- Ga3AlSb4 (P-43m): DFT-PBEsol lowest optical phonon frequency at Γ (imaginary shown as negative) 48.62 cm^-1, average κL at 300 K 32.22 W m⁻¹ K⁻¹, isotopically pure lattice thermal conductivity κ_pure at 300 K, averaged over x, y and z 33.00 W m⁻¹ K⁻¹
- Ca₂MgNBi (P4/mmm): WC lowest optical phonon frequency at Γ (imaginary shown as negative) 84.19 cm^-1